At the r2SCAN on HSE06 geometries level, the S_{O}-Zr_{Hf} associate in monoclinic HfO₂ (charge -1, spin 1/2, on the O site with 3 Hf at a mean 2.08 Å, about C1 symmetry, nucleus: Hf with 7 O at 2.05 to 2.25 Å, 3.3 Å from the atom with the most spin) (remark: hardly checked against measurements for such a metal; the isotropic part lacks core polarization) shows an isotropic component of the ¹⁷⁷Hf hyperfine tensor of 2.18 MHz and an axial part (A∥ − A_iso)/2 of the ¹⁷⁷Hf hyperfine tensor of -0.34 MHz.